{"formula": "FeLiS2", "sg": "C2/m", "xc": "DFT (PBEsol)", "remark": "not the ground state", "average distance from the Fe site to its 6 nearest neighbors [Å]": 2.271}